When CrPdF6 [P-1, no. 2] is calculated with DFT-HSE06 (remark: without scattering by spins), the aa component of the lattice thermal conductivity tensor at room temperature (phonon Boltzmann equation, DFT-HSE06) is 9.17 W/(m·K), the HSE06-BTE κl ∥ b at room temperature is 7.47 W/(m·K), the lattice thermal conductivity along the c axis at room temperature (BTE, HSE06) is 11.09 W/(m·K), the mean lattice contribution to the thermal conductivity at room temperature with all elements monoisotopic (Boltzmann equation, HSE06) is 9.41 W/(m·K) and the largest principal value of the lattice thermal conductivity tensor at room temperature (HSE06, phonon BTE) is 11.86 W/(m·K).
When Al3SiP2ON7 [Pm, no. 6] is calculated with DFT-r2SCAN, the high-frequency dielectric constant ε∞ (r2SCAN) is 3.83.
When V3Na2O7 [P-31c, no. 163] is calculated with r2SCAN+U, the modulus of elasticity in shear is 31 GPa and the Young's modulus of elasticity is 78 GPa.
We ran G0W0@r2SCAN on Y2LaC6 [C2/m, no. 12] and found that its G0W0 electron lifetime at 2 eV is 6.1 fs, its G0W0 electron inelastic mean free path at 2 eV is 2.9 nm, its G0W0 electron inelastic mean free path at 5 eV is 0.8 nm, its inelastic lifetime τ of 2 eV holes in the G0W0 approximation is 3.1 fs and its hole IMFP at 2 eV (G0W0) is 2.1 nm.